DFT results

When a neutral Nb-on-Hf antisite in HfZr3NbN5 (I4mm) (50-atom cell, from the pure elements) is calculated with PET-OMAD-S (machine-learned potential) (remark: doubtful: the cells may differ in a second way, such as a distortion that only some of them made, so their differences needn't come from the stated change), the defect formation enthalpy ΔHf is 1.52 eV.
When a neutral vacancy on the S sublattice in HfS2Sn (R-3m) (36-atom supercell, referenced to the pure elements) is calculated with DFT-r2SCAN (remark: doubtful: it includes the strain energy of another functional's geometry), the defect formation enthalpy ΔHf is 3.82 eV.
When a neutral Sb self-interstitial in Ca2MgPd3Sb4 (P-4m2) (30-atom supercell, referenced to the pure elements) is calculated with DFT-PBEsol, the defect formation enthalpy ΔHf is 1.55 eV.
We ran PET-OMat-S (machine-learned potential) on a neutral B interstitial in V2Al (I4/mmm) (27-atom cell, Al-rich) and found that its defect formation enthalpy ΔHf is 0.89 eV.
We ran DFT-HSE06 on a neutral In-on-Zn antisite in ZnInF5 (C2/c) (28-atom cell, from the pure elements) (remark: doubtful: it includes the strain energy of another functional's geometry) and found that its defect formation enthalpy ΔHf is 1.88 eV.
When a neutral vacancy on the La sublattice (next to 1 Sb, 3 Se and 2 Sn) in La4SbSe2Sn (P2/m) (32-atom supercell, referenced to the pure elements) is calculated with DFT-r2SCAN, the defect formation enthalpy ΔHf is 3.96 eV.
We ran PET-OMat-S (machine-learned potential) on neutral antisite Ni on the Sb sublattice in NiSb2Ti3Zr3 (P31m) (27-atom supercell, referenced to the pure elements) and found that its defect formation enthalpy ΔHf is 1.83 eV.
We ran PET-OMat-S (machine-learned potential) on neutral antisite Ge on the Te sublattice in GePdTe (P213) (24-atom supercell, referenced to the pure elements) and found that its defect formation enthalpy ΔHf is 0.80 eV.
When a neutral I vacancy (next to 1 Ge and 2 Sr) in a sheet of SrGe2I6 (27-atom cell, from the pure elements) is calculated with DFT-HSE06 (remark: doubtful: it includes the strain energy of another functional's geometry), the defect formation enthalpy ΔHf is 2.68 eV.
When a neutral vacancy on the Rh sublattice in Fe7Rh (R-3m) (iron-rich, 32 atoms/cell) is calculated with r2SCAN+rVV10 (remark: doubtful: it includes the strain energy of another functional's geometry), the defect formation enthalpy ΔHf is 2.23 eV.
When a neutral Sc self-interstitial in LuO6Sc2Y (R3) (40-atom supercell, referenced to the pure elements) is calculated with DFT-r2SCAN (remark: doubtful), the defect formation enthalpy ΔHf is 3.61 eV.
When neutral antisite Cu on the Pt sublattice (site 2 of 4) in Cu4Pt7 (P-1) (copper-rich, 33 atoms/cell) is calculated with BEEF-vdW (remark: doubtful: it includes the strain energy of another functional's geometry), the defect formation enthalpy ΔHf is -0.51 eV.
We ran GAM on a neutral vacancy on the N sublattice in NOP (I212121) (48-atom supercell, referenced to the pure elements) (remark: doubtful: it includes the strain energy of another functional's geometry) and found that its defect formation enthalpy ΔHf is 2.83 eV.
We ran DFT-r2SCAN on neutral Cu in an interstitial position in uraninite (O2U) (oxygen-rich, 24 atoms/cell) and found that its defect formation enthalpy ΔHf is 4.38 eV.
When neutral antisite Pt on the Hf sublattice in GaHf2Pt9 (P4/mmm) (24-atom supercell, referenced to the pure elements) is calculated with N12 (remark: doubtful: it includes the strain energy of another functional's geometry), the defect formation enthalpy ΔHf is 4.97 eV.
When a neutral Se-on-S antisite in AlPSSe3 (P1) (36-atom cell, from the pure elements) is calculated with DFT-PBEsol, the defect formation enthalpy ΔHf is 0.34 eV.
When a neutral vacancy on the Se sublattice (site 2 of 3) in SSb6Se3Te5 (P1) (30-atom supercell, referenced to the pure elements) is calculated with TM (remark: doubtful: it includes the strain energy of another functional's geometry), the defect formation enthalpy ΔHf is 1.37 eV.
When a neutral C interstitial in PdCu5Zn6 (Cmmm) (36-atom cell, from the pure elements) is calculated with DFT-r2SCAN, the defect formation enthalpy ΔHf is 2.83 eV.
When neutral antisite Co on the Mo sublattice (next to 2 Co, 10 Mo and 2 Ti) in CoMo6Ti (C2/m) (24-atom supercell, referenced to the pure elements) is calculated with DFT-r2SCAN, the defect formation enthalpy ΔHf is 0.32 eV.
When a neutral vacancy on the Ge sublattice (next to 1 C) in C3Ge4Si3 (Cm) (30-atom supercell, referenced to the pure elements) is calculated with MS-PBEl (remark: doubtful: the cell's symmetry or starting geometry may have kept it from a lower structure), the defect formation enthalpy ΔHf is 0.37 eV.
We ran PET-OMat-S (machine-learned potential) on neutral antisite Mn on the Rh sublattice in Ge2LaMnRh (I-4m2) (30-atom supercell, referenced to the pure elements) and found that its defect formation enthalpy ΔHf is 1.19 eV.
When a neutral Sr vacancy (site 2 of 2) in Sr4N2BrI (R-3m) (32-atom cell, from the pure elements) is calculated with PET-OMat-S+D3(BJ) (machine-learned potential), the defect formation enthalpy ΔHf is 4.38 eV.
When a neutral vacancy on the Ir sublattice in Ca2Ir3O8 (R-3m) (26-atom supercell, referenced to the pure elements) is calculated with OFR2 (remark: doubtful: it includes the strain energy of another functional's geometry), the defect formation enthalpy ΔHf is 2.79 eV.
We ran TM on neutral antisite Ca on the Ba sublattice in AlBaCaCu (R3m) (28-atom supercell, referenced to the pure elements) (remark: doubtful: it includes the strain energy of another functional's geometry) and found that its defect formation enthalpy ΔHf is 0.01 eV.